| Formula | System | Functional | Remark | Shift of the top interface's electron barrier from the stoichiometric interface's [eV] |
|---|---|---|---|---|
| a shorted capacitor of polar (Pca21) Hf0.5Zr0.5O2 (001) between N-ended TiN(111) electrodes | 8 cation planes thick, ordered alloy, rock-salt TiN strained to fit the film, abrupt single-domain model, polarization counted from cubic fluorite, with 1 O added for each outermost cation at its top interface, polarized away from the top interface | LDA on r2SCAN+rVV10 geometries | not checked against measurements; an electrode reconstructed; sensitive to spin; an electrode reconstructed in the reference capacitor | 0.96 |
| metal-ferroelectric-metal stack of (001)-oriented Pca2_1 Hf0.5Zr0.5O2 and Si-terminated CoSi2(001) at zero bias | 8 cation planes thick, ordered alloy, fluorite-type CoSi2 strained to fit the film, abrupt single-domain model, polarization counted from cubic fluorite, with 1 O removed for each outermost cation at its top interface, polarized away from the top interface | PBEsol on r2SCAN+rVV10 geometries | not checked against measurements; the electrode is strained by up to 5.1% | -0.04 |
| Pt(111)/wz-AlN(0001)/Pt(111) heterostructure under short-circuit conditions | 8 cation planes thick, fcc Pt strained to fit the film, abrupt single-domain model, with 1 N added for each outermost cation at its top interface, polarized away from the top interface | PBEsol on r2SCAN+rVV10 geometries | not checked against measurements; an electrode reconstructed; an electrode reconstructed in the reference capacitor | 0.52 |
| (001)-oriented polar orthorhombic Hf0.5Zr0.5O2 (space group Pca2_1) between short-circuited (110)-oriented molybdenum electrodes | single-domain ordered alloy film of 8 cation planes, atomically sharp contacts to bcc molybdenum strained to match it, P with respect to cubic fluorite, 1/2 additional oxygen per outermost cation at the upper contact, polarized toward that contact | r2SCAN+rVV10 | not checked against measurements | 0.05 |
| (111)-oriented polar orthorhombic HfO2 (space group Pca2_1) between short-circuited (0001)-oriented ruthenium electrodes | 6 cation planes thick, hcp Ru strained to fit the film, abrupt single-domain model, polarization counted from cubic fluorite, with 1/2 O removed and 1/2 N added for each outermost cation at its top interface, polarized away from the top interface | r2SCAN+rVV10 | not checked against measurements | -0.10 |
| a shorted capacitor of wurtzite Al0.67Sc0.33N (0001) between Ti-ended TiN(111) electrodes | 8 cation planes thick, ordered alloy with zigzag chains of the rarer cation, rock-salt TiN strained to fit the film, single domain, with Y in place of all the outermost cations at its top interface, polarized toward the top interface | RPBE on r2SCAN+rVV10 geometries | not checked against measurements; the electrode is strained by up to 5.6%; an interface reacted | -0.68 |
| polar Pca2_1 Hf0.5Zr0.5O2(001) slab between the O faces of two RuO2(100) electrodes shorted together | 8 cation planes thick, ordered alloy, rutile RuO2 strained to fit the film, abrupt single-domain model, polarization counted from cubic fluorite, with 1 O added for each outermost cation at its top interface, polarized toward the top interface | r2SCAN+rVV10 | not checked against measurements; carriers spilled into the film in r2SCAN+rVV10, so barriers and fields reflect a pinned band edge, not the interface; sensitive to spin in the reference capacitor; the reference film became distorted at an interface | 3.02 |
| a shorted capacitor of polar (Pca21) Hf0.5Zr0.5O2 (001) between Ta-ended TaN(111) electrodes | 8 cation planes thick, ordered alloy, rock-salt TaN strained to fit the film, abrupt single-domain model, polarization counted from cubic fluorite, with 1/2 O removed and 1/2 F added for each outermost cation at its top interface, polarized away from the top interface | LDA on r2SCAN+rVV10 geometries | not checked against measurements; an electrode reconstructed in the reference capacitor | 0.17 |
| Mo(110)/wz-Al0.67Sc0.33N(0001)/Mo(110) heterostructure under short-circuit conditions | 8 cation planes thick, ordered alloy with zigzag chains of the rarer cation, bcc Mo strained to fit the film, single domain, with 1/3 O added for each outermost cation at its top interface, polarized toward the top interface | RPBE on r2SCAN+rVV10 geometries | not checked against measurements; an interface reacted | -0.17 |